Computed values

When an In atom (bonded to 5 O; 2.96 Å from the defect) at an O vacancy holding two H (charge +2; as one H on metal and a hydroxyl; the missing O was bonded to 1 In, 1 Ga and 1 Zn; nearest metals Zn at 1.9 Å, Ga at 2.0 Å, In at 2.5 Å, Ga at 2.7 Å and Ga at 3.1 Å) in amorphous InGaZnO4 is calculated with LAK on r2SCAN geometries (remark: such values missed their lab check, which had only other elements; a learned potential made the glass), the ¹¹⁵In NMR quadrupolar coupling parameter C_Q is 171 MHz.